First-principles data

We ran r2SCAN+rVV10 on monoclinic CaC (space group C2/m, #12) and found that its nearest-neighbour C–C distance is 1.28 Å and its d_NN(Ca–C) is 2.45 Å.